Calculated properties

Compound  Symmetry  Theory  Formation energy [eV/atom]  experimental value
RaBa₂SrCe₄As₈  C2/m, #12  r²SCAN  -1.46  -
trimagnesium diantimonide  P3̄m1, #164  r²SCAN  -0.50  formation enthalpy = -68 kcal/mol
Nd₇Th intermetallic  Fm3̄m, #225  r2SCAN+rVV10  0.03  -
IGZO  Imma, #74  HSE  -1.70  -
hafnium tin carbide HfSnC₆  P6₃mc, #186  r²SCAN  0.81  -
Lu2Ta3N4  P63/mmc  r²SCAN  -1.53  -
magnesium palladium oxide MgPd₃O₆  Cmmm, #65  r2SCAN+rVV10  -1.11  -
lithium yttrium zirconium nitride Li₂YZr₂N₄  R3̄m, #166  GGA-PBEsol  -1.54  -
RbBa₂SiO₄F  I4/mcm, #140  HSEsol  -3.05  -
lithium copper oxide LiCuO₂  P6₃/m, #176  r2SCAN+U  -1.18  -
zirconium tantalum carbide ZrTa₅C₅  C2/m, #12  r²SCAN  -0.74  -
K₃GaAl₈ intermetallic  I4̄m2, #119  r²SCAN  -0.05  -
ReSiB3As4  P3m1  r²SCAN  -0.07  -
Gd₃PSe₃  Pm3̄m, #221  r²SCAN  -1.97  -
Na₂Ni₂Co₃AlO₁₂  C2/m, #12  r²SCAN  -1.54  -
iron nickel boride FeNiB₂  Pmn2₁, #31  r²SCAN  -0.25  -
BeB4S7  Cc  r²SCAN  -0.55  -
AgCuB₂Se₄  P222₁, #17  r²SCAN  -0.14  -
YMg3N3  P63/mmc  r²SCAN  -1.17  -
BaAgTiNbO6  F-43m  HSE  -2.57  -
magnesium copper arsenide MgCu₄As₂  P4₂/mnm, #136  GGA-PBEsol  -0.12  -
CdIn₃AsSe₄  R3m, #160  r2SCAN+rVV10  -0.61  -
CaTaNbO6  P3  r2SCANh  -3.18  -
Dy₆H₈S₅  R3̄m, #166  r2SCAN+rVV10  -1.61  -